Computed values

Q: What does GGA-PBEsol give for GaScLa2O6 (space group Fm-3m) (under an applied pressure of 20 GPa)?
A: The lattice constant a is 7.655 Å, the density is 7.234 g/cm³, the mean distance to the nearest neighbour is 2.047 Å, the shortest distance from La to its first shell of neighbours is 2.707 Å, the longest distance from La to its first shell of neighbours is 2.707 Å and the change in volume is -8.548 %.

Q: What does AM05 give for CaSbBr (space group Fdd2)?
A: The volume is 30.8 Å³ per atom.